First-principles data

Task: estimate the r2SCAN+rVV10 result for the reaction Si-N + H2 → Si-H + H-N of one molecule with one Si-N bond in Si4O5N2 in the amorphous state (after reaction, 1.73 Å bond chosen as representative, attacked site SiO_2N_2, leaving N bound to 3 Si at 131° and 131° to the reacting bond) (remark: a learned potential made the glass; the attacked bond doesn't fully break).
Answer: distance between the attacked Si and the leaving N 1.95 Å, internuclear distance r between the target silicon and the molecule's hydrogen atom that attacks it 1.53 Å, internuclear distance r between the attacking and transferred H atoms of the molecule 3.25 Å and separation between the departing nitrogen and the hydrogen being transferred 1.02 Å